Crystal; Space group; Case; Theory; Remark; Result; measured
KNaLiRhH6; F-43m; -; RPA@r2SCAN; doubtful: it includes the strain energy of another functional's geometry; mixing energy relative to Na2LiRhH6 and K2LiRhH6 in the Fm-3m structure 15.43 meV atom⁻¹; -
ZrPd2Sb (10-10) surface; P6_3/mmc; 11.5 Å film; HSE06; -; density of states within about 0.2 eV of the Fermi energy 0.216 states/eV per atom; -
B-Nb2O5; C2/c; Rh substituting for Nb, 1 in 8; r2SCANh; -; "calculated largest eigenvalue gap in the neighborhood of the Fermi level 1.581 eV; calculated energy of the lowest unoccupied state relative to the highest occupied state 1.581 eV; M_tot per cell 2 μ_B; largest local spin magnetic moment μ_spin 0.783 μ_B"; undoped Nb2O5 (amorphous): band gap = 3.4 eV
beta-TeI; -; 2D form, 1 layer; HSE06+D3(BJ); -; EA 4.64 eV; -
ordered In0.4Al0.6P0.6As0.4 (010) surface; Cm; 8.1 Å film; HISS+SOC; -; ionisation energy 6.12 eV; -
YFe4Sn6; -; (001) slab, about 9 Å thick (on the ordered crystal's own axes), with Pb for the outermost Sn; r2SCAN; -; "density of states within about 0.2 eV of the Fermi energy 0.594 states/eV per atom; spin polarization P close to the Fermi level -41.48 %; largest local spin magnetic moment μ_spin 2.620 μ_B"; -
ordered Cd0.8Zn0.2S; -; (010) slab, about 10 Å thick ({110} on the underlying cubic axes), with Te for the outermost S; HSEsol; -; ionisation energy 5.27 eV; -
ordered Mg0.4Cd0.2Zn0.4Se; R3m; -; r2SCAN+D3(BJ)-ATM; -; cell volume per atom 25.0 Å3/atom; -
CuNi3Sn2Sb (010) surface; Cm; 9.9 Å film; BEEF-vdW; doubtful: it includes the strain energy of another functional's geometry; surface energy 1.14 J/m^2; -
RbKNaSb; P-3m1; As_Sb, 1 in 8; HSE06; -; substitution energy 0.42 eV; -
Co2FeSi; Fm-3m; Pt substituting for Fe, 25% Pt; HSE03; -; "density of states within about 0.4 eV of the Fermi energy 0.149 states/eV per atom; spin polarization P close to the Fermi level 67.26 %; M_tot per cell 22 μ_B; largest local spin magnetic moment μ_spin 3.324 μ_B"; -
ZnSeO3; Pnma; P_O (1-fold site), 4.17% P; HSE06; doubtful; calculated largest eigenvalue gap in the neighborhood of the Fermi level 1.838 eV; -